Calculated properties

Crystal	Space group	System	Theory	Result
intermetallic HfLiZn	P-6m2	on the lattice of HfCuZn	DFT (LDA)	density of states within about 0.2 eV of the Fermi level 0.797 states/eV per atom; mean Fermi velocity 2.892 10⁵ m/s
ordered W0.5Mo0.5Pt	P4/mmm	on the lattice of WMoRh2	DFT-PBEsol	density of states within about 0.2 eV of the Fermi level 0.969 states/eV per atom; mean Fermi velocity 3.743 10⁵ m/s; Drude plasma energy (mean over directions) 6.395 eV; Drude plasma energy (in the basal plane) 6.705 eV; Drude plasma energy (along c) 5.724 eV; resistivity times mean free path, ρλ (mean over directions) 6.943 10⁻¹⁶ Ω m²
ordered Hf1.5Ti0.5Rh	P4mm	-0.75% biaxial strain in the (001) plane	LDA+SOC	density of states within about 0.2 eV of the Fermi level 0.702 states/eV per atom
intermetallic Mg2PtCu	I4/mmm	on the lattice of Mg2PtPd	WC	density of states within about 0.2 eV of the Fermi level 0.343 states/eV per atom; mean Fermi velocity 9.418 10⁵ m/s
intermetallic Zn2GaAl2	P2/m	-	DFT-HSE06	density of states within about 0.2 eV of the Fermi level 0.305 states/eV per atom
calcium indium aluminum germanide CaInAlGe2	P3m1	on the lattice of SrInAlGe2	DFT-r2SCAN	density of states within about 0.2 eV of the Fermi level 0.069 states/eV per atom
Mg4AuAl	I422	-	WC	density of states within about 0.2 eV of the Fermi level 0.384 states/eV per atom
Sn4BN3	Pm-3m	-	DFT-PBEsol	density of states within about 0.2 eV of the Fermi level 0.203 states/eV per atom; shear modulus (Hill average) 87.62 GPa; Young's modulus (Hill average) 220.1 GPa; elastic constant C11 246.2 GPa; elastic constant C12 102.5 GPa; elastic constant C44 100.1 GPa
TiMo3CN	Imm2	-	DFT-HSE06	density of states within about 0.2 eV of the Fermi level 0.380 states/eV per atom
dhcp Pd	-	+1.6% uniaxial strain along [11-20], other dimensions held	DFT (LDA)	density of states within about 0.2 eV of the Fermi level 2.267 states/eV per atom; mean Fermi velocity 2.276 10⁵ m/s
intermetallic CaYRh2	Fm-3m	on the lattice of CaYPt2	rMS-RPBEl	density of states within about 0.2 eV of the Fermi level 0.397 states/eV per atom; mean Fermi velocity 7.604 10⁵ m/s
intermetallic Rh5Ni	P4/mmm	+2% uniaxial strain along [001], other dimensions held	DFT-HSE06	density of states within about 0.2 eV of the Fermi level 0.861 states/eV per atom; energy relative to the unstrained cell 6.589 meV/atom; uniaxial stress, positive in tension 7.730 GPa
indium manganese vanadium hydride InMnVH6	P312	-	PBEsol+SOC	density of states within about 0.2 eV of the Fermi level 0.233 states/eV per atom; largest spin moment on one atom 1.044 μB; largest orbital moment on one atom, in size 0.008 μB
ordered Cd0.5Zn0.5SnBi2	I-4	at 4.5 GPa	DFT-r2SCAN	density of states within about 0.2 eV of the Fermi level 0.044 states/eV per atom
intermetallic WPd2	Immm	on the lattice of NbPd2	DFT (LDA)	density of states within about 0.2 eV of the Fermi level 0.572 states/eV per atom; mean Fermi velocity 4.856 10⁵ m/s
titanium cobalt hydride Ti2CoH2	I4/mmm	-	MS-PBEl	density of states within about 0.2 eV of the Fermi level 0.527 states/eV per atom; spin polarisation near the Fermi level 51.86 %; largest spin moment on one atom 1.302 μB
nickel zinc germanide Ni2ZnGe	P4/mmm	-	rVV10	density of states within about 0.2 eV of the Fermi level 0.494 states/eV per atom; mean Fermi velocity 5.356 10⁵ m/s
zinc copper arsenide Zn2CuAs	Fm-3m	-	vdW-DF	density of states within about 0.2 eV of the Fermi level 0.218 states/eV per atom; mean Fermi velocity 8.394 10⁵ m/s
niobium arsenide NbAs	R3m	on the lattice of ZrAs	LAK	density of states within about 0.2 eV of the Fermi level 1.095 states/eV per atom; mean Fermi velocity 2.871 10⁵ m/s
La2SbTe	R-3m	-	DFT-PBEsol	density of states within about 0.2 eV of the Fermi level 0.465 states/eV per atom; mean Fermi velocity 5.817 10⁵ m/s; shear modulus (Hill average) 30.45 GPa; Young's modulus (Hill average) 78.01 GPa; elastic constant C11 99.75 GPa; elastic constant C12 31.04 GPa
L21 InNi2Zr	-	-	DFT (LDA)	density of states within about 0.2 eV of the Fermi level 0.809 states/eV per atom; mean Fermi velocity 3.396 10⁵ m/s
Rh5Zn	P4/mmm	+2.4% biaxial strain in the (001) plane, other dimensions held	DFT-PBEsol	density of states within about 0.2 eV of the Fermi level 1.343 states/eV per atom; energy relative to the unstrained cell 26.57 meV/atom; mean in-plane stress, positive in tension 12.14 GPa
TiPtS2Se2	P3m1	-	LDA (VWN)	density of states within about 0.2 eV of the Fermi level 0.204 states/eV per atom
zirconium oxide Zr2O	P-3m1	-	DFT-PBEsol	density of states within about 0.2 eV of the Fermi level 0.334 states/eV per atom; mean Fermi velocity 4.569 10⁵ m/s